Computed values

| Formula | Symmetry | Case | Theory | Result |
|---|---|---|---|---|
| tetragonal CNZr2(110) | P4/mmm | 6.9-Å-thick slab | DFT-PBEsol | density of states within about 0.2 eV of the Fermi level 0.270 states/eV per atom |
| tetragonal AsNbSi | P4/nmm | - | DFT-r2SCAN | density of states within about 0.2 eV of the Fermi level 0.189 states/eV per atom |
| CoRuSi2 | - | thin (001)-oriented layer, approximately 9 Å thick, with Ni on the outermost Ru sites | DFT (LDA) | density of states within about 0.2 eV of the Fermi level 0.684 states/eV per atom |
| Fe2Ni | - | thin (10-10)-oriented layer, t_film ≈ 10 Å, surface ∥ parent {211}_cubic, outermost Fe → Ru | DFT (LDA) | density of states within about 0.2 eV of the Fermi level 1.562 states/eV per atom; spin polarisation near the Fermi level -15.89 %; largest spin moment on one atom 2.466 μB |
| LuAu2In | Fm-3m | (110) surface, 7.4 Å film | DFT-PBE | density of states within about 0.2 eV of the Fermi level 0.536 states/eV per atom |
| rhombohedral ordered Ge0.5Sn0.5C(11-20) | R3m | 3.4-Å-thick slab | DFT-PBE | density of states within about 0.2 eV of the Fermi level 0.404 states/eV per atom |
| orthorhombic molybdenum nickel boride(010) | - | 9.0-Å-thick slab | DFT-r2SCAN | density of states within about 0.2 eV of the Fermi level 0.433 states/eV per atom |
| Cu2Sb-type diiron arsenide(100) | - | 7.3-Å-thick slab | DFT-PBE | density of states within about 0.2 eV of the Fermi level 0.979 states/eV per atom; spin polarisation near the Fermi level -56.14 %; largest spin moment on one atom 2.514 μB |